We ran DFT (r2SCAN) on ScZnGa in P6₃mc and found that its interband imaginary permittivity ε″ at 3 eV is 13 and its interband imaginary permittivity ε″ at 5 eV is 13.

We ran DFT (r2SCAN) on Sr₃AuIn in C2/m and found that its electric field gradient (EFG) Vzz at indium nuclei is 8.02 ×10²¹ V/m², its indium electric field gradient (EFG) asymmetry parameter is 0.23, its absolute value of eQV_zz/h at the indium nucleus is 150 MHz and its highest-frequency In NQR line is 24.8 MHz.

When Ra2CuCl6 in P21/c is calculated with r²SCAN+rVV10, the shortest Cu–Cl distance is 2.29 Å and the shortest Ra–Cl distance is 3.18 Å.

When Ti5FeNi4 in P4/mmm is calculated with DFT (r2SCAN), the free-carrier plasma frequency is 4.01 eV, the root-mean-square Fermi velocity is 3.23 ×10⁵ m/s, the ρ0 × λ is 10.9 ×10⁻¹⁶ Ω m², the min. plasma freq. is 1.64 eV, the largest principal plasma frequency is 4.77 eV and the best-axis ρλ is 7.70 ×10⁻¹⁶ Ω m².

We ran DFT (r2SCAN) on RbKNbF₆ in P3̄1c and found that its shortest Nb–F distance is 1.99 Å, its shortest K–F distance is 2.66 Å and its shortest Rb–F distance is 2.81 Å.

When Cu2CdSnTe3S in Cm is calculated with r²SCAN+rVV10, the B0 is 56 GPa.

When RbAgBiCl₆ in C2 is calculated with r²SCAN+rVV10, the maximum integrated spin magnetization within an atomic sphere is 0.40 μB.

We ran DFT (r2SCAN) on Mg4AuGa in P4/mmm and found that its shortest Mg–Au distance is 2.77 Å and its shortest Mg–Ga distance is 2.78 Å.

We ran DFT (r2SCAN) on VMnAs in P4/nmm and found that its interband imaginary permittivity ε″ at 0.5 eV is 44, its interband imaginary permittivity ε″ at 0.75 eV is 32, its interband imaginary permittivity ε″ at 1 eV is 28, its interband imaginary permittivity ε″ at 1.25 eV is 32, its interband imaginary permittivity ε″ at 1.5 eV is 29 and its interband imaginary permittivity ε″ at 2 eV is 18.

When Sn₂SiSe₄ in P2₁/m is calculated with r²SCAN+rVV10, the formation energy is -0.45 eV atom⁻¹.

We ran DFT (r2SCAN) on Sc4AuCSb in Cmcm and found that its ρλ product along the least favorable axis is 47.4 ×10⁻¹⁶ Ω m².

We ran DFT (r2SCAN) on IrSbAs in P2₁/c and found that its volume per atom is 19.9 Å^3/atom.

We ran DFT (r2SCAN) on Ni2Cu3Zn3 in Pmmm and found that its minimum Cu–Cu interatomic distance is 2.51 Å, its shortest Ni–Zn distance is 2.52 Å and its shortest Cu–Zn distance is 2.53 Å.

We ran hybrid DFT (HSE06) on AgCd₃Zr₃F₂₀ in P6₃/m and found that its calculated energy band gap is 2.85 eV.

We ran DFT (r2SCAN) on Sc₄CoCu₂Zn in R3̄m and found that its reflectivity (450 nm) is 38 %, its reflectivity (550 nm) is 42 %, its reflectivity (633 nm) is 44 % and its reflectivity (650 nm) is 45 %.

When HfMn₃B₂ in P6/mmm is calculated with DFT (r2SCAN), the interband imaginary permittivity ε″ at 0.5 eV is 58, the interband imaginary permittivity ε″ at 0.75 eV is 38, the interband imaginary permittivity ε″ at 1 eV is 27, the interband imaginary permittivity ε″ at 1.25 eV is 20, the interband imaginary permittivity ε″ at 1.5 eV is 18 and the interband imaginary permittivity ε″ at 2 eV is 20.